DFT results

- AgLiKI₃ [Pmm2, orthorhombic], neutral K antisite on the Ag site, 24-atom cell, from the pure elements: DFT-LDA formation energy -2.45 eV
- SnZr₂HfSe₈ [C2/m, monoclinic], atomically thin sheet, 1 layer: PET-MAD-S 1.6 (machine-learned potential) (remark: doubtful: it includes the strain energy of another functional's geometry) enthalpy of formation -1.24 eV/atom
- Al₂GaNAs₂(100) [Imm2, orthorhombic], 5.7 Å film: DFT-LDA calculated energy gap 0.60 eV
- WMg₂CaO₆ [P2₁/c, monoclinic]: DFT (PBEsol) enthalpy of formation -2.65 eV/atom
- L10 PtCo(110), 3.8 Å film: PET-OMat-S (machine-learned potential) surface energy 2.12 J/m²
- zinc-blende GaN [F-43m], (110) surface, 7.9 Å film: DFT (PBEsol) VBM depth below vacuum 5.79 eV; vs experiment: GaN (P63mc): ionisation energy 7.5 eV (p-type; sum of electron affinity and band gap)
- bismuth disulfide(001) [C2/m, monoclinic], 22.0 Å film: TPSS VBM depth below vacuum 4.87 eV
- Sn₂Sb₂Te₅(010) [Cm, monoclinic], 9.3 Å film: PET-MAD-S 1.6 (machine-learned potential) surface energy 0.22 J/m²